Within harmonic transition-state theory on optB88-vdW//rev-vdW-DF2, the reaction Ru(dmbd)(CO)3* → Ru(CO)3* + dmbd* on Ru(0001) precovered with 3.8 NH per nm² (1.59 nm² cell, dmbd: 2,3-dimethylbutadiene) (remark: the same calculation in rev-vdW-DF2 missed its lab check on clean surfaces' barriers; a lower path may have been missed; only an estimate, as no saddle converged; may be too fast, as any rise to the separated fragments isn't counted) is found to have a 200 °C forward rate constant, log10(k/s⁻¹) of -5.0, a 300 °C forward rate constant, log10(k/s⁻¹) of -1.8, a 400 °C forward rate constant, log10(k/s⁻¹) of 0.5 and a log10 of the reactive sticking probability at 300 °C, assuming no blocking by the layer of 0.0.
the reaction CH3CH2CHCH2* → CH3CHCHCH2* + H* on Mo(110) was studied in harmonic transition-state theory on RPBE//rev-vdW-DF2, where its 200 °C forward rate constant, log10(k/s⁻¹) equals 10.3, its 300 °C forward rate constant, log10(k/s⁻¹) equals 10.9, its 400 °C forward rate constant, log10(k/s⁻¹) equals 11.4, its log10 of the reverse rate constant in s⁻¹ at 300 °C, per site at unit coverages equals 6.9 and its log10 γ at 300 °C, γ = reaction probability per gas-surface collision equals -1.3.